We ran rev-vdW-DF2 on the reaction HCOOH* → CHOH* + O* on Ir(211) precovered with 1.8 CH2CHCH2 per nm² (1.09 nm² cell) and found that its TS O···C distance (bond cleavage) is 1.95 Å, its imaginary frequency of the transition state (magnitude, rigid slab) is 346 cm-1, its q<sub>ads</sub>(TS), net Bader charge is -0.63 e and its ZPE correction to E<sub>a</sub>,fwd is -0.03 eV.